Computed values

compound & space group & case & method & computed band gap [eV] \\
\hline
As2 In2 S1 Se1 Zn2 & #6 & (2,2) superlattice & GW (G0W0@HSE06) & 1.1 \\